formula, space group, functional, electron band mass [m_0]
AuRhO₂, #166, LDA, 0.55